{"compound": "monoclinic hafnium oxide", "space_group": "No. 14", "system": "Ti_Hf-Sr_Hf pair, charge -1, spin 1/2, about C1 symmetry, nucleus: Ti with 6 O at 1.84 to 2.17 Å, part of the defect, 2.85 Å from the atom with the most spin", "method": "DD-PBE0 on HSE06 geometries", "remark": "this charge is never the stable one", "spin density integrated over the atom's Voronoi cell [electrons]": -0.017}